{"compound": "rhombohedral SnZnSeTe", "space_group": "R3m", "system": "neutral point defect V_Zn, 28-atom supercell", "method": "PBE+D3(BJ)", "mean radial displacement of the defect's first coordination shell (positive outward) [Å]": -0.538, "largest displacement magnitude among host-lattice atoms [Å]": 1.353}
{"compound": "tetragonal CaMnSi", "space_group": "P4/nmm", "method": "PBE", "remark": "doubtful: it includes the strain energy of another functional's geometry", "formation energy [eV/atom]": -0.37}
{"compound": "SnGeS4", "space_group": "I41/a", "method": "r2SCAN+D3(BJ)-ATM", "static ε_r": 9.1}
{"compound": "rhombohedral Tl2O (thallium(I) oxide)", "space_group": "R-3m", "system": "two-dimensional (2D) nanosheet, 1 ML", "method": "LDA", "IP [eV]": 5.10}